Calculated properties

Q: What does r2SCAN+rVV10 shifted to the HSE06 gap give for rubidium magnesium sulfide (Rb6MgS4) (P6_3mc)?
A: The threshold energy for direct absorption of 1 per micrometer is 3.17 eV, the theoretical absorption onset relative to the band gap is 0.24 eV, the threshold energy for direct absorption of 10 per micrometer is 4.04 eV, the optical absorption coefficient for vertical transitions at a wavelength of 589 nm is 0.00 per μm and the η_max of an ideal 0.5 μm thick solar cell (direct transitions only) is 2.8 %.

Q: What does r2SCAN shifted to the HSE06 gap give for BaLa2TeO7 (P2_1/c)?
A: The threshold energy for direct absorption of 1 per micrometer is 5.33 eV, the theoretical absorption onset relative to the band gap is 0.35 eV, the threshold energy for direct absorption of 10 per micrometer is 5.80 eV, the optical absorption coefficient for vertical transitions at a wavelength of 589 nm is 0.00 per μm and the η_max of an ideal 0.5 μm thick solar cell (direct transitions only) is 0.0 %.

Task: estimate the r2SCAN shifted to the HSE06 gap result for thallium titanium fluoride (Tl2TiF6) (P-3m1).
Answer: threshold energy for direct absorption of 1 per micrometer 5.23 eV, theoretical absorption onset relative to the band gap 0.11 eV, threshold energy for direct absorption of 10 per micrometer 5.32 eV, optical absorption coefficient for vertical transitions at a wavelength of 589 nm 0.00 per μm and η_max of an ideal 0.5 μm thick solar cell (direct transitions only) 0.0 %

Q: What does r2SCAN+rVV10 shifted to the HSE06 gap give for K3Tm2YSe6 (C2/m) (remark: 4f levels left out)?
A: The threshold energy for direct absorption of 1 per micrometer is 3.66 eV, the theoretical absorption onset relative to the band gap is 0.90 eV, the threshold energy for direct absorption of 10 per micrometer is 3.74 eV, the optical absorption coefficient for vertical transitions at a wavelength of 589 nm is 0.00 per μm and the η_max of an ideal 0.5 μm thick solar cell (direct transitions only) is 0.5 %.